Calculated properties

formula & space group & case & theory & remark & result \\
\hline
PbCuOS & Pmmm & - & LDA+U & - & mean Fermi velocity ⟨vF⟩ 4.705 10⁵ m/s \\
CdSnS2 & P4mm & - & LDA & - & mean Fermi velocity ⟨vF⟩ 3.933 10⁵ m/s \\
rock-salt silver fluoride & - & - & revPBE+SOC & - & mean Fermi velocity ⟨vF⟩ 2.053 10⁵ m/s \\
Pb3La & Pm-3m & - & r²SCAN & doubtful & mean Fermi velocity ⟨vF⟩ 5.450 10⁵ m/s \\
Heusler Co2MnSb & Fm-3m & - & WC & - & mean Fermi velocity ⟨vF⟩ 3.706 10⁵ m/s; maximum site-projected spin moment 3.345 μ_B \\
NiW2 & Fm-3m & - & RPBE & doubtful & mean Fermi velocity ⟨vF⟩ 3.422 10⁵ m/s \\
Cu & I4/mmm & - & r²SCAN & doubtful & mean Fermi velocity ⟨vF⟩ 11.38 10⁵ m/s \\
AgZn & P4/mmm & started as Cmmm & rSCAN & doubtful & mean Fermi velocity ⟨vF⟩ 14.72 10⁵ m/s \\
Ru2TaTi & P4/mmm & biaxially strained by -0.5% in the (001) plane & r²SCAN & - & mean Fermi velocity ⟨vF⟩ 3.465 10⁵ m/s; energy relative to the unstrained structure 0.531 meV per atom; mean biaxial stress (tension positive) -1.325 GPa \\
B1 hafnium nitride & - & - & PBEsol & doubtful & mean Fermi velocity ⟨vF⟩ 10.81 10⁵ m/s \\
L11 CuNi & - & biaxially strained by +2% in the (0001) plane & PBE & - & mean Fermi velocity ⟨vF⟩ 3.378 10⁵ m/s; maximum site-projected spin moment 0.171 μ_B \\
CoAg & Pm-3m & - & SCAN & doubtful & mean Fermi velocity ⟨vF⟩ 5.006 10⁵ m/s \\
AuFe3 & Pm-3m & - & r²SCAN & doubtful & mean Fermi velocity ⟨vF⟩ 3.053 10⁵ m/s \\
WTiN2 & P-3m1 & at p = 15 GPa & LAK & doubtful & mean Fermi velocity ⟨vF⟩ 4.144 10⁵ m/s \\
Pd3Ge & Pm-3m & - & PBEsol & - & mean Fermi velocity ⟨vF⟩ 2.563 10⁵ m/s \\
Cu2Ir & P-3m1 & - & r²SCAN & doubtful & mean Fermi velocity ⟨vF⟩ 4.194 10⁵ m/s \\
ZrN & P63/mmc & - & PBEsol & doubtful & mean Fermi velocity ⟨vF⟩ 4.797 10⁵ m/s \\
NiAg & Cmmm & - & LDA & - & mean Fermi velocity ⟨vF⟩ 3.004 10⁵ m/s; maximum site-projected spin moment 0.119 μ_B \\
GaCuOTe & R3m & at p = 2 GPa & rSCAN & doubtful & mean Fermi velocity ⟨vF⟩ 6.209 10⁵ m/s \\
dhcp gold & - & under uniaxial strain of +1.5% in the [0001] direction & PW91 & - & mean Fermi velocity ⟨vF⟩ 13.11 10⁵ m/s \\
GaBAsBi & R3m & - & r²SCAN & doubtful & mean Fermi velocity ⟨vF⟩ 9.269 10⁵ m/s \\
PtCoOSe & R3m & +1.5% uniaxial strain along [1-100] & PW91 & - & mean Fermi velocity ⟨vF⟩ 2.860 10⁵ m/s; energy relative to the unstrained structure 1.090 meV per atom; tension-positive uniaxial stress 1.578 GPa \\
CoCuAl2 & P-6m2 & - & RPBE & doubtful & mean Fermi velocity ⟨vF⟩ 4.321 10⁵ m/s \\
BiSb & P63mc & - & PBEsol & - & mean Fermi velocity ⟨vF⟩ 3.515 10⁵ m/s; energy difference ΔE with respect to the P2/m phase 157.4 meV per atom \\